LiMg$_3$InTe$_5$ (P1) / r²SCAN+rVV10 / density 4.17 g/cm³ / energy above competing phases 9 meV/atom / cohesive energy 3.13 eV/atom
Pt$_4$Br$_7$F$_9$ (P2) / rev-vdW-DF2 / density 6.39 g/cm³ / energy above competing phases 45 meV/atom